{"formula": "B1 CSi (001) surface", "case": "d_slab = 8.1 Å", "xc": "PBE+D3", "workfunction [eV]": 4.59, "measured": "CSi (4H, P63mc): work function = 4.5 eV"}
{"formula": "CuPt-ordered AsGa2P", "case": "neutral P vacancy, supercell size: 28 atoms, reference: pure elements", "xc": "GGA-PBEsol", "formation energy E_f [eV]": 3.44}
{"formula": "rock-salt HLi (001) surface", "case": "d_slab = 4.0 Å", "xc": "r2SCAN meta-GGA", "CBM depth below vacuum [eV]": 1.54}
{"formula": "LiZrTa", "sg": "P63/mmc", "xc": "r²SCAN+D3(BJ)", "volume [Å³ per atom]": 17.7}